1. BaY2Zn3 [P4/mmm]: r2SCAN optical absorption per unit volume of a small spherical particle in water between 400 and 700 nm 21 μm²/μm³, optical absorption per unit volume of a small spherical particle in water between 700 and 1350 nm 7.5 μm²/μm³
2. Pb2InNpCl8 [P2/m]: r2SCAN+U absolute value of the spin moment μS at the Np site (SOC included) 3.57 Bohr magnetons, net spin moment with SOC 3.88 μB per formula unit
3. MgV4S8 [P-1]: r2SCAN V–S nearest-neighbor distance 2.32 angstrom, Mg–S nearest-neighbor distance 2.56 angstrom
4. NiPd2Cu [P4/mmm]: r2SCAN average Bader volume per Ni atom 11.0 Å^3, average Bader volume per Pd atom 15.3 Å^3, average Bader volume per Cu atom 10.8 Å^3
5. CaAu2BiSb [P2_1/m]: r2SCAN+rVV10 5d orbital population per Au atom (occupied states) 9.7, gold 5d band centre (filled states only, Fermi level at zero) -5.10 eV, 6s orbital population per Bi atom (occupied states) 1.9, bismuth 6s band centre (filled states only, Fermi level at zero) -11.24 eV, 6p orbital population per Bi atom (occupied states) 3.5, bismuth 6p band centre (filled states only, Fermi level at zero) -3.17 eV
6. BaMgPt2Si2 [P-3m1]: r2SCAN DOS(EF) (with SOC) 0.43 per eV per atom
7. In3SnTe4 [I4/mmm]: r2SCAN+rVV10 ρλ along the worst axis 20.2 ×10⁻¹⁶ Ω m²
8. LaPd4Ga6 [P-6m2]: r2SCAN volume per atom 17.2 Å3/atom
9. AgTa2F11 [Ibam]: r2SCAN volume per atom 15.2 Å3/atom
10. In3Sn [P4/mmm]: r2SCAN In 5s PDOS at EF (states/eV/In atom) 0.15, In 5p PDOS at EF (states/eV/In atom) 0.27, Sn 5s PDOS at EF (states/eV/Sn atom) 0.084, Sn 5p PDOS at EF (states/eV/Sn atom) 0.51
11. Sr2MgGa3Ge4 [P-4m2]: r2SCAN unscreened intraband plasma energy 5.41 eV, minimum unscreened plasma energy over polarizations 1.52 eV, lowest-energy plasmon 13.29 eV, solar energy absorption of an opaque layer 41 %, T_lum (film thickness 10 nm) 19 %, hyperbolic spectral bandwidth Δ(ħω) 0.95 eV
12. Y3RhZn8 [R3m]: r2SCAN optical absorption per unit volume of a small spherical particle in water between 400 and 700 nm 16 μm²/μm³, optical absorption per unit volume of a small spherical particle in water between 700 and 1350 nm 5.1 μm²/μm³
13. Rb3Tl3CrCl8 [C2/m]: r2SCAN+U+rVV10 heat of formation -1.58 eV/atom
14. cubic BaOsO3: r2SCAN optical absorption per unit volume of a small spherical particle in water between 400 and 700 nm 14 μm²/μm³, optical absorption per unit volume of a small spherical particle in water between 700 and 1350 nm 21 μm²/μm³
15. La2Zn15Al2 [R-3m]: r2SCAN (remark: metallic, and in good metals electrons carry most of the heat) B/G ratio 1.39, longitudinal sound velocity 4.98 km s⁻¹, vt 3.02 km s⁻¹, average acoustic velocity 3.34 km s⁻¹, Debye characteristic temperature 391 K, amorphous limit of the lattice thermal conductivity 0.95 W/m-K
16. KLuMo2O8 [P-3m1]: r2SCAN mh (∥ ab) 6.0 m₀, effective mass of holes in the c direction 16 m₀
17. MnNiPdPt [Pmmm]: r2SCAN reflectance at 450 nm 61 %, reflectance at 550 nm 58 %, reflectance at 633 nm 54 %, reflectance at 650 nm 54 %
18. Ti2CoP [P2_1/m]: r2SCAN interband contribution to ε2 at 0.5 eV 58, interband contribution to ε2 at 0.75 eV 40, interband contribution to ε2 at 1 eV 36, interband contribution to ε2 at 1.25 eV 31, interband contribution to ε2 at 1.5 eV 25, interband contribution to ε2 at 2 eV 21
19. Ba2SiS8O28 [P2_1/c]: r2SCAN average Bader volume per Ba atom 24.3 Å^3, average Bader volume per Si atom 2.5 Å^3, average Bader volume per S atom 3.8 Å^3, average Bader volume per O atom 16.5 Å^3
20. TiNb2V2B6 [Cmmm]: r2SCAN elastic stiffness constant C11 605 GPa, elastic stiffness constant C12 109 GPa, elastic stiffness constant C13 135 GPa, elastic stiffness constant C22 584 GPa, elastic stiffness constant C23 139 GPa, elastic stiffness constant C33 498 GPa
21. K2LiCuH4 [Fddd]: HSE06 calculated electronic band gap 3.13 eV
22. Cs2KNiF6 [I4/mmm]: r2SCAN+U shifted to the HSE06 gap direct absorption onset at α = 1 μm⁻¹ 3.08 eV, calculated absorption onset relative to the band gap 0.13 eV, direct absorption onset at α = 10 μm⁻¹ 4.61 eV, direct absorption coefficient at 589 nm 0.00 per μm, maximum theoretical PV efficiency for a 0.5-micrometer-thick absorber (direct absorption only) 1.2 %
23. CaCu2In3 [Cmcm]: r2SCAN elastic stiffness constant C11 51.1 GPa, elastic stiffness constant C12 47.1 GPa, elastic stiffness constant C13 50.8 GPa, elastic stiffness constant C22 99.7 GPa, elastic stiffness constant C23 57.9 GPa, elastic stiffness constant C33 115 GPa
24. Li5Mn2Fe3O10 [P-1]: r2SCAN+U principal EFG component Vzz at the Mn site -1.82 ×10²¹ V/m², Mn quadrupolar asymmetry parameter ηQ 0.70, magnitude of CQ(Mn) 14.5 MHz, highest zero-field quadrupole resonance frequency of the Mn nuclei 4.03 MHz